GGA-PBE predicts that the (11$\bar{2}$0) surface of SrCa$_{3}$O$_{4}$ in R$\bar{3}$m (6.9 Å slab) has an ionization potential of 3.49 eV.
GGA-PBE predicts that the (11$\bar{2}$0) surface of YScAlN$_{3}$ in P3m1 (9.5 Å slab) has an ionization potential of 3.15 eV.
HSE gives a sheet of Cd2SbPS6 (remark: doubtful) an ionization potential of 6.80 eV.
GGA-PBEsol gives the (010) surface of GeSi$_{3}$ in Imm2 (6.4 Å slab, dangling bonds saturated with H) an ionization potential of 4.62 eV.
r²SCAN gives the (100) surface of Ga$_{2}$Al$_{3}$P$_{3}$As$_{2}$ in Imm2 (7.9 Å slab) an ionization potential of 5.74 eV.
GGA-PBE predicts that the (11$\bar{2}$0) surface of MgGeN$_{2}$ (magnesium germanium nitride) in P3m1 (6.5 Å slab) has an ionization potential of 5.07 eV.
GGA-PBEsol gives the (010) surface of SnGeO$_{4}$ in Cmmm (6.6 Å slab) an ionization potential of 7.73 eV.
In experiments on SiO2 (amorphous), the ionisation energy is 9.4 eV. GGA-PBE gives the (10$\bar{1}$0) surface of SiO$_{2}$ (silica) in R32 (9.3 Å slab) an ionization potential of 7.90 eV.
rSCAN gives a nanosheet of rhombohedral GeBiSbTe4 in R3m (2 layers thick) (remark: doubtful) an ionization potential of 4.75 eV.
HSE06@PBE gives the (001) surface of MgF2 in Pa-3 (4.9 Å film) an ionization potential of 10.13 eV.
HSE06@PBE gives the (11$\bar{2}$0) surface of GaAl$_{2}$P$_{3}$ in P3m1 (5.8 Å slab) an ionization potential of 6.08 eV.
GGA-PBEsol gives the (11$\bar{2}$0) surface of YAlN$_{2}$ in P3m1 (6.9 Å slab) an ionization potential of 3.96 eV.
HSE06@PBE gives a sheet of In2SeS in R3m (3 layers) (remark: doubtful) an ionization potential of 6.34 eV.
LDA gives the (010) surface of In$_{3}$Al$_{2}$GaP$_{3}$As$_{3}$ in Cm (6.1 Å slab) an ionization potential of 5.33 eV.
r²SCAN+rVV10 predicts that the (110) surface of chalcopyrite BeSnAs$_{2}$ (15.8 Å slab) has an ionization potential of 5.14 eV.
r²SCAN gives the (0001) surface of alpha-Ga2O3 in R-3c (9.1 Å film) an ionization potential of 7.23 eV.